Calculated properties

YInSn2Cl8 in P-1 by r²SCAN+rVV10 → tin 5p occupation number per atom 1.4, chlorine 3p occupation number per atom 5.4, DOS-weighted average of E − E_VBM over occupied Cl 3p states -2.73 eV
Th5Bi3 in P63/mcm by r²SCAN+rVV10 → density of states at the Fermi level 1.20 per eV per atom